Computed values

- cubic MgHf3N4 in #221: PBEsol net magnetization 0.0 μ_B/atom
- hexagonal Ca2Au6Ge3 in #189: r2SCAN net magnetization 0.0 μ_B/atom
- triclinic ZrTi2O6 in #1: HSE06 net magnetization 0.0 μ_B/atom
- Zn4Te3Se in P-43m: r²SCAN+rVV10 net magnetization 0.0 μ_B/atom
- orthorhombic Ni2Cu3Ga8 in #65: r2SCAN net magnetization 0.0 μ_B/atom
- orthorhombic La2NBr2F in #72: HSE06 net magnetization 0.0 μ_B/atom
- monoclinic CuAsO4 in #15: PBEsol net magnetization 0.0 μ_B/atom
- monoclinic CsI4 in #14: r²SCAN+rVV10 net magnetization 0.0 μ_B/atom